DFT results

DFT (PBEsol) run on AlRu2Nb (P4/mmm), -1.2% uniaxial strain along [100] finished: electronic DOS in a window of about ±0.2 eV centered on the Fermi energy = 0.314 states/eV per atom
DFT (PBE) run on SiGe2C (P3m1) finished: electronic DOS in a window of about ±0.2 eV centered on the Fermi energy = 0.424 states/eV per atom, average Fermi velocity = 7.307 10⁵ m/s
DFT (r2SCAN) run on B1 VC finished: electronic DOS in a window of about ±0.2 eV centered on the Fermi energy = 0.543 states/eV per atom, average Fermi velocity = 4.879 10⁵ m/s, Voigt–Reuss–Hill shear modulus = 228.7 GPa, Hill Young's modulus E_H = 554.8 GPa, second-order elastic constant C11 = 665.4 GPa, second-order elastic constant C12 = 150.0 GPa [measured: shear modulus = 159 GPa, Young's modulus = 422 GPa]
DFT (PBE) run on TiSi2TaC4 (P3m1), +3% uniaxial strain along [0001], other dimensions held finished: electronic DOS in a window of about ±0.2 eV centered on the Fermi energy = 0.283 states/eV per atom, E(ε) − E(0) = 11.30 meV per atom, tension-positive uniaxial stress = 10.11 GPa